DFT results

According to DFT-r2SCAN, the 119Sn Mössbauer spectrum of Ta6CoSn2 in P-62m has an isomer shift against CaSnO3 or SnO2 (Sn) of 1.51 mm/s, a quadrupole splitting (Sn) of -0.76 mm/s, a field gradient Vzz (Sn) of 9.11 ×10²¹ V/m² and a field gradient's asymmetry (Sn) of 0.00.

At the DFT-r2SCAN level, Zn₄Be₃Si₃O₁₂S in P4̄3n shows an elastic constant (C11) of 203 GPa, an elastic constant (C12) of 102 GPa and an elastic constant (C44) of 66.5 GPa.

According to DFT-r2SCAN, SrCaGeS₄ in P2₁/m has a density of 3.21 g/cm³.

According to DFT-r2SCAN, HfPdP in P-62m has a calculated band gap of 0.00 eV.

According to DFT-r2SCAN, BaPdCuP₂ in I4̄m2 has a field gradient Vzz (Ba) of -0.20 ×10²¹ V/m², a field gradient's asymmetry (Ba) of 0.00, a quadrupole coupling size (Ba) of 1.12 MHz, a highest NQR line (Ba) of 0.562 MHz, a field gradient Vzz (Cu) of 1.19 ×10²¹ V/m² and a field gradient's asymmetry (Cu) of 0.00.

At the DFT-r2SCAN level, YNi₂Al₂ in I4/mmm shows an interband ε2 (3 eV) of 11 and an interband ε2 (5 eV) of 6.5.

At the DFT-r2SCAN level, Ca₄YAg₅ in P4/mmm shows a width of hyperbolic range of 0.00 eV and a mean interband ε2 from 800 to 2500 nm of 15.

According to r2SCAN+rVV10, Ba2AsS3Cl in Pnma has a volume of 27.8 Å³/atom.